First-principles data

(11-20) rhombohedral B8AsP surface (R3m) by r2SCAN+rVV10 → surface energy 2.52 J/m²
Cs2NdIO6 (Fm-3m), (110) surface by r2SCAN+rVV10 → surface energy 1.05 J/m²
Ta7MnFe8Sb7Te (F-43m), (100) surface by r2SCAN meta-GGA → surface energy 2.10 J/m²
(113) orthorhombic Fe5IrB2 surface (Amm2) by r2SCAN meta-GGA → surface energy 2.58 J/m²